Simulation summary

a free-standing (111) film of 8 cation layers cut from polar orthorhombic (Pca21) Hf0.5Zr0.5O2, polar axis c, Hf and Zr in alternate planes, bare by r2SCAN+rVV10 (remark: this method missed its lab check) -> deviation of the cation interplanar spacing d_7,8 from its bulk value (planes indexed from the surface with positive polarization charge) 0.1 %